Calculated properties

With PET-OMat-S (machine-learned potential), we obtain for hexagonal Co$_3$Ni$_2$Ag intermetallic (#187) a compression modulus of 167 GPa.
Calculations on orthorhombic Be$_3$ZnSeTe$_3$ (#25) with DFT-PBEsol yield a compression modulus of 61 GPa.
Calculations on hexagonal PtPd$_5$ intermetallic (#187) with DFT-PBEsol yield a compression modulus of 216 GPa.
Calculations on tetragonal Ti$_8$Ni$_2$CuAg intermetallic (#139) with MACE-MPA-0 (machine-learned potential) yield a compression modulus of 133 GPa.
With PET-MAD-S 1.6 (machine-learned potential), we obtain for orthorhombic RhPt$_5$ intermetallic (#65) a compression modulus of 219 GPa.
With DFT-PBEsol, we obtain for tetragonal NaBaAgSnS$_4$ (#82) a compression modulus of 40 GPa.
Calculations on tetragonal Ti$_4$FeNi intermetallic (#123) with DFT-PBEsol yield a compression modulus of 160 GPa.
Calculations on monoclinic Sr$_6$LiMgPd$_6$ intermetallic (#12) with PET-MAD-S 1.6 (machine-learned potential) yield a compression modulus of 47 GPa.
Calculations on tetragonal Hf$_4$IrAu intermetallic (#123) with SevenNet-0 (machine-learned potential) yield a compression modulus of 135 GPa.
Calculations on orthorhombic strontium copper germanide (Sr$_3$Cu$_2$Ge$_3$) (#63) with PET-OMat-S (machine-learned potential) yield a compression modulus of 43 GPa.
Calculations on In3P2Sb (Pmm2) with PET-OMat-S (machine-learned potential) yield a compression modulus of 48 GPa.
Calculations on monoclinic iridium tin selenide (IrSnSe$_4$) (#12) with rVV10 yield a compression modulus of 46 GPa.
Calculations on tetragonal La$_4$AsTe$_3$ (#139) with PET-MAD-S 1.6 (machine-learned potential) yield a compression modulus of 59 GPa.
Calculations on AgGaSe2O8 (C2/m) with SevenNet-l3i5 (machine-learned potential) yield a compression modulus of 34 GPa.
Calculations on MgYCu2 (Fm-3m) with SevenNet-l3i5 (machine-learned potential) yield a compression modulus of 72 GPa.
Calculations on hexagonal Ta$_3$V$_3$Si$_2$Ge (#174) with DFT-PBEsol yield a compression modulus of 207 GPa.
Calculations on tetragonal MoWRh$_6$Al$_4$ intermetallic (#139) with DFT-PBEsol yield a compression modulus of 243 GPa.
With MACE-MPA-0+D3(BJ) (machine-learned potential), we obtain for trigonal InGaSTe (#164) a compression modulus of 21 GPa.
Calculations on monoclinic francium rubidium potassium chloride (FrRbK$_2$Cl$_4$) (#10) with PET-MAD-S 1.6 (machine-learned potential) yield a compression modulus of 16 GPa.
Calculations on tetragonal calcium ruthenium carbide (CaRuC) (#129) with DFT-r2SCAN (remark: doubtful) yield a compression modulus of 61 GPa.
With MACE-MPA-0+D3(BJ) (machine-learned potential), we obtain for monoclinic barium indium oxide (Ba$_2$In$_2$O$_5$) (#12) a compression modulus of 76 GPa.
Calculations on Sr2IrBiO6 (P-1) with MACE-MPA-0 (machine-learned potential) (remark: not the ground state; doubtful) yield a compression modulus of 117 GPa.
Calculations on monoclinic AcLaTl$_2$TeSe$_3$ (#6) with DFT-PBEsol yield a compression modulus of 36 GPa.
Calculations on monoclinic CaZrAsPO$_8$ (#8) with DFT-PBEsol yield a compression modulus of 60 GPa.